First-principles data

Q: What does r2SCAN with spin-orbit coupling, ΔSCF scaled to measurement give for BaSi<sub>2</sub>O<sub>5</sub> [No. 31] (ion: Pb2+)?
A: The position of the A absorption band of Pb²⁺ is 5.25 eV and the emission energy E<sub>em</sub> of Pb²⁺ is 3.67 eV.